α-cristobalite SiO2(101) with 4.9 single silanols per nm², Cl atom (in Cl2Hf; bonded to Hf; accepting an H bond from O; one of 2 alike) of the adsorbed product of the step O-HfCl3* + H → O-HfCl2* + HCl (earlier: HfCl4 binds at O-H and loses Cl as HCl), coverage 0.61 per nm² by PBEsol ΔSCF on r²SCAN+rVV10 geometries (remark: not checked against measurements; the product may have lower forms) -> chemical shift ΔE_b of the chlorine 2p3/2 binding energy relative to chlorine bonded to hafnium in HfCl4 vapour -1.74 eV
bare Cu(111), Cl atom (bonded to Ge, and to Cu of the surface; one of 2 alike) of intact adsorbed GeCl2, coverage 1.14 per nm² by RPBE ΔSCF on r²SCAN+rVV10 geometries (remark: not checked against measurements; at best metastable, as a reacted form is lower) -> ΔBE(Cl 2p3/2) vs. Cl bonded to Ge in GeCl2(g) (adsorbate-free surface work function Φ added) -2.53 eV